* monoclinic Y2V2Si2C (C2/m, no. 12): r²SCAN elastic constant (C11) 234 GPa, elastic constant (C12) 84.3 GPa, elastic constant (C13) 55.2 GPa, elastic constant (C22) 182 GPa, elastic constant (C23) 83.7 GPa, elastic constant (C33) 234 GPa
* orthorhombic Y6CuAg5 (Immm, no. 71): r²SCAN elastic constant (C44) 33.9 GPa, elastic constant (C55) 25.6 GPa, elastic constant (C66) 33.9 GPa